Simulation summary

We ran MACE-MPA-0 (machine-learned potential) on a sheet of CdCl2-type NiI2 (R-3m) (1 layer) (remark: not the ground state; doubtful: it includes the strain energy of another functional's geometry) and found that its E_form is -0.25 eV/atom.